Calculated properties

Within LDA (VWN), PtNi3FeY (P-6m2) is found to have a near-Fermi-level density of states (DOS, window half-width ≈ 0.4 eV) of 1.150 states/eV per atom, an electron spin polarization in an energy window around E_F of -39.10 % and a maximum site-projected spin moment of 2.490 μ_B.